the aqueous conversion of [Sc(HO2)(H2O)5]²⁺ (distorted pentagonal bipyramidal, singlet, ligand bound by 1 O and 1 OH, protonated at coordinated O) to [Sc(HO2)(H2O)7]²⁺ (dodecahedral, singlet, ligand bound by 1 O, protonated at O) (balanced by liquid water; ligand, in any protonation state: peroxide) was studied in ωB97M-V/SMD//B3LYP-D4 with no outer waters (remark: not checked against measurements), where its Gibbs energy change under standard-state conditions at 25 °C equals 41.6 kJ mol⁻¹. Within r2SCAN+rVV10, polar o-Hf<sub>0.5</sub>Zr<sub>0.5</sub>O<sub>2</sub> with 12.5% of the cations replaced by Al and 3.12% of the O sites left vacant as compensation ((001) layer strained biaxially by 0%, random alloy modelled by a single Hf<sub>14</sub>Zr<sub>14</sub>Al<sub>4</sub>O<sub>62</sub> SQS, no domain walls, long axis as 1 and polarization direction as 3, fluorite taken as the nonpolar reference) (remark: not checked against measurements; a more distorted form of the stress-free polar phase is lower; linear only in small strains) is found to have a piezoelectric constant e<sub>33</sub> of -4.89 C m⁻², a piezoelectric constant e<sub>31</sub> of -1.63 C m⁻², a piezoelectric constant e<sub>32</sub> of -3.51 C m⁻², a piezoelectric constant e<sub>15</sub> of 0.06 C m⁻² and a piezoelectric constant e<sub>24</sub> of 0.60 C m⁻².